DFT results

| Crystal | Space group | System | Functional | Remark | Result | expt. |
|---|---|---|---|---|---|---|
| Sn2Te2SeS | Pm | - | PET-MAD-S 1.6 (machine-learned potential) | - | modulus of rigidity (Hill average) 10.46 GPa; E_VRH 27.11 GPa; Poisson's ratio (Hill) 0.296; longitudinal sound velocity vl (polycrystalline) 2.528 km s⁻¹; isotropic aggregate VS 1.361 km s⁻¹; ΘD (elastic) 146.3 K | - |
| ZnCdHfGeO6 | R3 | +0.75% biaxial strain parallel to (0001) | DFT-PBE | - | strain energy Es 1.351 meV atom⁻¹; average in-plane stress (tensile positive) 2.652 GPa | - |
| Pb4SSe3 | P4/mmm | - | GFN1-xTB (tight binding) | - | lowest optical phonon frequency at Γ (imaginary shown as negative) -92.74 cm^-1 | - |
| Mo3InTe3 | P63/m | +0.5% biaxial strain in the (11-20) plane | DFT-PBEsol | - | strain perpendicular to the (11-20) plane -0.466 % | - |
| Sr2OI2 | Cmmm | - | SevenNet-0+D3(BJ) (machine-learned potential) | without LO-TO splitting | highest optical phonon frequency at Γ 343 cm^-1 | - |
| BiInO2Se | I4mm | - | DFT (LDA) | - | ΔHf -1.20 eV/atom | - |
| HfTiSe4 | Cmmm | P = 6 GPa | MACE-MPA-0 (machine-learned potential) | - | enthalpy difference with respect to the R-3m structure -22.70 meV atom⁻¹ | - |
| KNi2Se2 | I4/mmm | -2% biaxial strain in the (001) plane | PET-MAD-S 1.6 (machine-learned potential) | without LO-TO splitting | highest optical phonon frequency at Γ 223 cm^-1 | - |
| KYPt2P2 | Pmm2 | - | DFT-PBE | - | calculated density 7.691 g cm⁻³; mean nearest-neighbour distance 2.611 angstrom; unit cell dimension a 4.084 angstrom; lattice parameter b 4.305 angstrom; cell parameter along the c axis 7.125 angstrom; mean first-shell distance ⟨R⟩ for the P site 2.338 angstrom | - |
| La2MnAlO6 | P4/mmm | P = 16 GPa | SCAN | - | mean density of states in a window of roughly ±0.2 eV centred on EF 0.191 states/eV per atom; largest atomic spin magnetic moment 3.059 μB | - |
| GaInO3 | R32 | - | DFT (r2SCAN) | - | computed Eg^dir 2.491 eV | GaInO3 (β-Ga2O3 type, C2/m): band gap 3.3 eV (approximate) |
| MgZnO2 | Cm | at 6 GPa | DFT-PBEsol | - | volume per atom 11.3 A^3/atom | - |
| lead zirconate titanate 50/50 (Pb2ZrTiO6) | Pmm2 | (001)-plane biaxial strain: +1%, cell clamped out of plane | hybrid DFT (HSE06) | - | computed Eg^dir 3.629 eV | - |
| WMo2S6 | Cm | +1.5% [010] uniaxial strain, lateral dimensions fixed | PBE+D3(BJ) | - | strain energy Es 2.621 meV atom⁻¹; uniaxial normal stress (compression negative) 3.408 GPa | - |
| Mg4H2O5 | P-3m1 | +1.5% [1-100] uniaxial strain, lateral dimensions fixed | HSE06@PBE | - | computed band gap Eg 6.01 eV | - |
| RbTe2O6 | Fd-3m | with the lattice vectors of CsTe2O6 | DFT (r2SCAN) | - | computed band gap Eg 0.00 eV | - |